DFT results

Q: What does r2SCAN+SOC give for the V<sub>Zr</sub><sup>0</sup> defect (next to 4 In and 8 Zr) in HfZr<sub>6</sub>In (space group P4/mmm, #123) (relative to the pure elements, supercell of 32 atoms) (remark: doubtful: it includes the strain energy of another functional's geometry)?
A: The formation energy is 1.76 eV.

Task: estimate the r2SCAN+rVV10 result for a neutral He interstitial in LuNi4Cd (space group F-43m) (24-atom cell, from the pure elements).
Answer: formation energy 3.76 eV